Computed values

Q: What does r²SCAN give for V$_3$W$_2$ (P4$_2$/mnm)?
A: The total magnetic moment per atom is 0.00 μB/atom.